According to HSE, KNiInF6 (space group P-31c, trigonal) has a theoretical Eg^dir of 5.77 eV.
According to r2SCAN shifted to the HSE06 gap, Rb3BiSb2O6 (space group P-3m1) has a n(E ⊥ c) at 589 nm of 2.26 and a refractive index at 589 nm for light polarized along c of 2.08.
At the r²SCAN level, NbIrP (space group P-62m, hexagonal) shows a plasma energy ħω_p of 2.15 eV, a √⟨v_F²⟩ of 2.06 ×10⁵ m/s, a ρ0λ product of 25.3 ×10⁻¹⁶ Ω m², a smallest principal plasma frequency of 2.04 eV, a maximum plasma frequency of 2.35 eV and a ρλ along the most favorable axis of 17.0 ×10⁻¹⁶ Ω m².
According to r2SCAN+U shifted to the HSE06 gap, K2ZnCoF6 (space group P4/mmm, tetragonal) has a direct-transition absorption onset at α = 1 × 10⁴ cm⁻¹ of 6.65 eV, a theoretical absorption onset energy minus bandgap of 1.54 eV, a direct-transition absorption onset at α = 10 × 10⁴ cm⁻¹ of 7.39 eV, an α_direct at λ = 589 nm of 0.00 per μm and an ideal solar cell efficiency η (thickness L = 0.5 μm, direct absorption) of 0.0 %.
At the r²SCAN level, Mg5Au3Zn (space group P63/mcm) shows a CIELAB lightness of 93, a CIE a* of -2, a b* of 3 and a C* of 3.
According to r²SCAN, nickel(III) sulfide (space group R-3c, rhombohedral) has a plasma energy ħω_p of 2.07 eV, a √⟨v_F²⟩ of 2.80 ×10⁵ m/s, a ρ0λ product of 35.7 ×10⁻¹⁶ Ω m², a smallest principal plasma frequency of 1.95 eV, a maximum plasma frequency of 2.29 eV and a ρλ along the most favorable axis of 32.1 ×10⁻¹⁶ Ω m².
At the r²SCAN level, La5RhSn2 (space group Pbam, orthorhombic) shows an electric field gradient Vzz at Rh of 22.1 ×10²¹ V/m², an electric field gradient asymmetry η at the rhodium nucleus of 0.07, an electric field gradient Vzz at Sn of 4.89 ×10²¹ V/m² and an electric field gradient asymmetry η at the tin nucleus of 0.32.
According to r²SCAN, Hf3CoB7 (space group Cmcm, orthorhombic) has an interband contribution to ε2 at 0.5 eV of 64, an interband contribution to ε2 at 0.75 eV of 40, an interband contribution to ε2 at 1 eV of 31, an interband contribution to ε2 at 1.25 eV of 24, an interband contribution to ε2 at 1.5 eV of 21 and an interband contribution to ε2 at 2 eV of 19.